Calculated properties

Calculations on ordered Ga₀.₄Al₀.₆N [C2/m] with r²SCAN (remark: doubtful) yield a hole mass (harmonic mean over directions) of 0.704 m_e.
With r²SCAN, we obtain for MgGaAlS₃Te [P1] (remark: doubtful) a hole mass (harmonic mean over directions) of 1.369 m_e.